DFT results

| Crystal | Symmetry | System | Method | Remark | Effective mass of electrons [m_0] |
|---|---|---|---|---|---|
| MoN3Sc | Ama2 | - | rev-vdW-DF2 | - | 1.00 |
| NbO4Y | C2/m | - | PBEsol | - | 1.20 |
| AlN5Sc4 | I4/m | - | r2SCAN+rVV10 | doubtful | 0.29 |
| CuLiO4Sc2 | R-3m | 1/1 superlattice | r2SCAN | doubtful | 0.80 |
| O8P2PbZr | P-3m1 | - | MS-PBEl | doubtful | 0.81 |
| In4P4SZn | R3m | - | MS1 | - | 0.10 |
| C4CaN4S4Sn | C2 | - | AK13 | doubtful | 1.30 |
| Be2Cl5Cs | C2 | - | PBEsol | - | 0.45 |